compound  space group  case  functional  remark  E_surf [J m-2]
orthorhombic Mn₆CoRu  Cmmm, No. 65  (100) facet  r2SCAN meta-GGA  -  2.00
monoclinic SbTeSe₃  P2₁/m, No. 11  (103̄) facet  r²SCAN+rVV10  perhaps lowered by a distortion  0.18
orthorhombic Nb₂CuSi₂  Immm, No. 71  (112) facet  r²SCAN+rVV10  -  2.20
monoclinic Ag₂HgSiSe₃S  Cm, No. 8  (001) facet  r2SCAN meta-GGA  -  0.25
orthorhombic Ag₂CrO₄  -  (010) facet, no spin  r²SCAN+rVV10  -  0.57
orthorhombic TmPd₂Si  Pnma, No. 62  (211) facet  r2SCAN meta-GGA  -  1.51
rhombohedral LiScS₂  R3̄m, No. 166  (0001) facet  r2SCAN meta-GGA  -  0.46
monoclinic La₃CoZn  C2/m, No. 12  (111̄) facet, no spin  r2SCAN meta-GGA  -  0.82